DFT results

At the GGA-PBEsol level, monoclinic Ge2BiSbS5 (Cm) (remark: doubtful: the cell and its end members may not have kept one structure) shows a mixing enthalpy with respect to Cm Ge2Bi2S5 and Cm Ge2Sb2S5 of 1.199 meV/atom.